Simulation summary

Hg2PBr, 2D form; HSE; calculated E_g (direct): 0.250 eV
Ba2ZrPbO6 in P4/mmm, no. 123; SevenNet-0 (machine-learned potential); VRH shear modulus G: 69.14 GPa; aggregate Young's modulus Y (VRH): 173.8 GPa; Poisson's ratio from the Hill-averaged bulk and shear moduli: 0.257; aggregate compressional wave velocity V_P: 5.503 km s⁻¹; transverse acoustic velocity v_T in polycrystalline form: 3.149 km s⁻¹; Debye characteristic temperature from elastic data: 413.9 K
Na3PS2Se2 in P21, no. 4; GGA-PBE; harmonic average of the effective mass of holes over crystal directions: 0.849 m_0
PdNi2 in P-3m1, no. 164, +2% uniaxial strain along [0001]; GGA-PBE; net magnetization: 0.5 μB/atom